B2GP-PLYP-D3(BJ)//ωB97X-D3(BJ) gives the gas-phase dissociative electron attachment e⁻ + IrCp(CO)(CNMe) → IrCp(CO) + CNMe⁻ (as loosely held pieces) (CNMe: methyl isocyanide) (remark: not checked against measurements; a ground state's spin is unsure) a 0 K thermochemical threshold energy of 3.47 eV.
r²SCAN-D4//ωB97X-D3(BJ) predicts that the SbH⁺ + H + 2e⁻ channel in electron ionization of gaseous SbH<sub>2</sub> (remark: not checked against measurements) has a 0 K thermochemical threshold energy of 11.44 eV.
CCSD(T)//ωB97X-D3(BJ) gives the gas-phase dissociative ionization e⁻ + Ba(OH)2 → Ba(OH)⁺ + OH + 2 e⁻ (remark: not checked against measurements) a 0 K thermochemical threshold energy of 9.03 eV.
r²SCAN-D4//ωB97X-D3(BJ) gives the gas-phase dissociative electron attachment e⁻ + RuCpEt → RuCp + C2H5⁻ (remark: not checked against measurements) a 0 K thermochemical threshold energy of 3.52 eV.